compound; symmetry; system; theory; remark; formation energy [eV]
Zn2SeTe; R3m; neutral Te vacancy, under +0.5% of biaxial strain in the (0001) plane ({111} on the underlying cubic axes), 28-atom cell, from the pure elements; LDA; -; 3.08
SiSn; P3m1; neutral Sn interstitial, 36-atom cell, Si-rich; r²SCAN; doubtful: it includes the strain energy of another functional's geometry; 2.47
cadmium metastannate (CdSnO3); #155; neutral tin on the cadmium site (Sn_Cd), 30-atom cell, μ_i = μ_i(pure element); PET-OMat-S+D3(BJ) (machine-learned potential); -; 0.29
LaYAl2O6; R32; neutral O vacancy (5-fold site), 40-atom cell, from the pure elements; MACE-MPA-0 (machine-learned potential); -; 6.45
Ge3Si; #115; neutral vacancy on the germanium sublattice (V_Ge) (next to 4 Ge), 32-atom host supercell, Ge-rich regime; AM05; doubtful: it includes the strain energy of another functional's geometry; 2.49
MnFeCoSi; #216; neutral vacancy on the manganese sublattice (V_Mn), 32-atom cell, μ_i = μ_i(pure element); GGA-PBEsol; doubtful: it includes the strain energy of another functional's geometry; 0.49
Pt2GeSi; #6; neutral silicon on the germanium site (Si_Ge) (site 2 of 4), 32-atom cell, μ_i = μ_i(pure element); rev-vdW-DF2; doubtful: it includes the strain energy of another functional's geometry; -0.38
W2S3Te; #156; neutral vacancy on the sulfur sublattice (V_S) (site 3 of 3), 24-atom cell, μ_i = μ_i(pure element); LDA; doubtful: it includes the strain energy of another functional's geometry; 3.90